DFT results

compound & space group & system & expt. & method & remark & result \\
\hline
AlSb & F-43m & (110) surface, 13.1 Å film & electron affinity 3.65 eV (single crystal, (110) face, photoelectric threshold minus gap) & PBE+D3 & - & electron affinity (EA) 4.0 eV \\
MgMn6Sn3Ge3 & P-6m2 & - & - & WC & - & density of electronic states g(E) within roughly 0.4 eV on either side of the Fermi level 0.602 states/eV per atom; spin polarisation of the electronic states near the Fermi level -15.80 %; maximum local spin moment 2.369 μ_B \\
PdCu7 & Pmmm & Cd substituting for Cu (site 4 of 4), 7.14% Cd & - & LDA & - & lattice parameter along the a axis 2.629 angstrom; cell parameter along the b axis 5.192 angstrom; c 6.957 angstrom; average of the 12 shortest interatomic distances from the doping site 2.634 angstrom; relative change in mean atomic volume 3.937 % \\
cubic cobalt arsenic sulfide & P213 & - & - & GGA-PBE & doubtful: it includes the strain energy of another functional's geometry & ΔHf -0.4 eV/atom \\
rhombohedral GST-124 (10-11) & R-3m & film thickness 7.3 Å & - & GGA-PBE & - & density of electronic states g(E) within roughly 0.2 eV on either side of the Fermi level 0.485 states/eV per atom \\
tetragonal CdTeMoO6 & P-421m & - & - & r2SCAN+D3(BJ) & doubtful & hole eff. mass (directional harmonic avg.) 2.283 mₑ \\
wurtzite GaAs & P63mc & (10-10) surface, 13.9 Å film & bulk GaAs (F-43m): band gap 1.43 eV (bulk) & HSE06@PBE & - & calculated min. direct gap 1.471 eV \\
monoclinic ordered Hf0.5Zr0.25Ti0.25S2 & P2/m & neutral missing Hf atom (VHf) (site 2 of 2), 24-site supercell & - & PBE+D3(BJ) & - & mean radial displacement of the defect's first coordination shell (positive outward) -0.023 angstrom; maximum host-atom displacement Δr_max 0.045 angstrom \\